Calculated properties

Crystal; System; Theory; Remark; Isotropic ¹¹⁵In hyperfine coupling [MHz]; Principal ¹¹⁵In hyperfine value (smallest in size) [MHz]; Principal ¹¹⁵In hyperfine value (middle in size) [MHz]; Principal ¹¹⁵In hyperfine value (largest in size) [MHz]
InGaZnO4 in the amorphous phase; "In atom (neighbours O at 2.08, 2.11, 2.20, 2.24, 2.25 and 2.41 Å; nearest metal Zn at 2.99 Å; 4.59 Å from the defect) at an O vacancy (charge +1; the missing O was bonded to 2 Ga and 1 Zn; nearest metals Ga at 1.7 Å, Zn at 1.9 Å, In at 2.8 Å, Ga at 2.8 Å and In at 3.4 Å)"; HSE06 on r²SCAN geometries; "not checked against measurements; a learned potential made the glass; this method's Ga and In couplings were 30 to 70% too small in two measured radicals; the isotropic part lacks core polarization; this form is never the stable one in HSE06"; 99.0; 97.0; 97.0; 104